Calculated properties

Al5NP4 [No. 82], neutral phosphorus-on-aluminum antisite defect (next to 4 P), 30 atoms per supercell, pure elements as reference | TPSS (remark: doubtful: it includes the strain energy of another functional's geometry) | defect formation energy 3.10 eV
CoCuO3 [R-3], (11-20) surface, 7.2 Å film | PBEsol | magnetic moment 0.16 μ_B/atom
AuAg2GeSe4 [I-4], Li substituting for Ag (site 2 of 2), 1 in 8 | AM05 (remark: doubtful: it includes the strain energy of another functional's geometry) | substitution energy -1.85 eV
MgPt2Zn2Ga2 [R-3m], neutral Mg-on-Ga antisite, 28-atom cell, from the pure elements | r2SCAN | defect formation energy -0.14 eV
GaBP2 [No. 156], neutral gallium vacancy defect (site 2 of 2), 32-atom supercell | LDA (remark: doubtful: the moment doesn't fit the electron count, so bands are partly filled on this k-mesh) | total magnetic moment per cell 0.672 μ_B | largest atomic spin magnetic moment 0.052 μ_B
LaSe2 [No. 14] | HSE06 | unit-cell parameter a 8.580 Å | unit-cell edge length b 4.270 Å | cell parameter along the c axis 8.532 Å | ρ 6.308 g/cm^3 | mean nearest-neighbor separation 2.822 Å | cell angle beta (conventional cell) 90.26 degrees
Cu6GaO8 [No. 139], cobalt replacing copper, 1-in-12 replacement | HSE06 (remark: doubtful: the cell isn't fully relaxed) | substitution energy -7.52 eV
LaY2In3Te6 [No. 12] | HSE06 | calculated widest band gap in the vicinity of the Fermi level 0.580 eV | calculated ε(lowest unoccupied) − ε(highest occupied) 0.580 eV
GaAl7As4Sb4 [No. 146], neutral aluminum vacancy defect (site 2 of 3), 32-atom supercell | HSE06 | calculated widest band gap in the vicinity of the Fermi level 0.595 eV | calculated ε(lowest unoccupied) − ε(highest occupied) 0.000 eV
LiCl, thin film exposing the (110) face, thickness ≈ 12 Å, Ag substituted for the outermost Li | HSE06 | calculated smallest direct gap 3.491 eV
La3Bi7 [Cmmm] | HISS | calculated band gap Eg 0.00 eV
LaYPS [No. 160], neutral sulfur vacancy defect, 52-atom supercell | OFR2 | density of electronic states g(E) within roughly 0.4 eV on either side of the Fermi level 0.367 states/eV per atom